Computed values

Within scalar-relativistic r2SCAN, an isolated system of one neutral magnesium atom and one neutral sulfur atom (lowest electronic state found, positive when S carries the partial positive charge) is found to have a dipole moment (1.5 Å apart) of -5.21 D, a dipole moment (1.6 Å apart) of -5.90 D, a dipole moment (1.8 Å apart) of -6.86 D and a dipole moment (2 Å apart) of -7.46 D.
An H atom (of a hydroxyl; nearest O at 0.988 and 1.82 Å; its O has Zn at 2.11 Å (which has 5 O), In at 2.24 Å (6 O), Zn at 2.48 Å (5 O)) at interstitial H (charge -1; as a hydroxyl; nearest metals In at 2.5 Å, In at 2.5 Å, In at 2.7 Å, Zn at 2.8 Å and Zn at 2.8 Å) in a-InGaZnO4 (cooling rate 3 K/ps) was studied in LAK on r2SCAN geometries (remark: such values missed their lab check, which had only other elements; a learned potential made the glass; it may ionize in a larger cell; metals trap two of the electrons, and in HSE06 such forms are almost never as stable as charge +1; includes a lasting rearrangement of the glass), where its quadrupole coupling C_Q of ²H equals 0.217 MHz and its field-gradient asymmetry η equals 0.07.
Within r2SCAN+rVV10, the reaction Al-O + NH3 → Al-NH2 + H-O of one molecule with one Al-O bond in HfAl2O5 with an amorphous structure (product of attack at the Al of one AlO5 unit, on a typical 1.85 Å bond whose leaving O was shared by 3 Al at 100° and 131° to it) (remark: a learned potential made the glass; other bonds change too) is found to have a Bader charge of the attacked Al of 2.49 e, a Bader charge of the leaving O of -1.56 e, a Bader charge of the molecule's N of -1.60 e and a Bader charge of the transferred H of 0.66 e.
the formation of the Mo(CO)3⁺/Cl⁻ ion pair in electron collisions with free MoCl(CO)3 molecules was studied in PBE0-D3(BJ)//ωB97X-D3(BJ) (remark: not checked against measurements), where its thermochemical threshold energy at 0 K equals 8.16 eV.
Within r2SCAN, an extra H atom in amorphous Cu50Zr50 (in one cell, at the highest saddle of the easiest endless path, with nearby atoms Cu 1.72, Zr 2.03, Zr 2.05, Zr 2.53 Å away, without zero-point energy) (remark: this method missed its lab check on diffusion barriers; for H in metallic glasses such barriers are mostly above the measured ones; a learned potential made the glass) is found to have an activation energy of permeation (per atom, from H2 gas) of -0.22 eV and an activation energy of diffusion of 0.67 eV.
Within r2SCAN ΔSCF on r2SCAN+rVV10 geometries, a Cl atom (bonded to Si; one of 2 alike) of intact adsorbed Si2Cl6 on pristine molybdenum (110) substrate (at a coverage of 0.89/nm²) (remark: not checked against measurements; at best metastable, as a reacted form is lower) is found to have an initial-state part of the Cl 2p3/2 shift (relative to Cl bonded to Si in gaseous Si2Cl6, after adding the adsorbate-free surface's work function) of 0.98 eV.
Within harmonic transition-state theory on rev-vdW-DF2, the reaction SiH2OC(CF3)(CHC(CF3)(O))* → hfac* + SiH2* on Ru(0001) (hfac: hexafluoroacetylacetonate) (remark: this method missed its lab check on barriers) is found to have a log10 of the forward rate constant in s⁻¹ (200 °C) of 9.1, a log10 of the forward rate constant in s⁻¹ (300 °C) of 9.9, a log10 of the forward rate constant in s⁻¹ (400 °C) of 10.4 and a log10 of the backward rate constant in s⁻¹ (300 °C, per site at unit coverages) of 9.0.
Within PBEsol, the 8-formula-unit cell of α-PbO2-phase TiO2 containing 1 Sc and 1 P in place of Ti atoms (lowest-energy config. found, stress σ = 0) (remark: the same calculation in r2SCAN+rVV10 missed its lab check; the α-PbO2-type cell is partly reconstructed; these methods wrongly put other TiO2 phases below rutile; the α-PbO2-type cell's phonons weren't tested) is found to have an energy relative to the rutile phase of -45.8 meV per formula unit.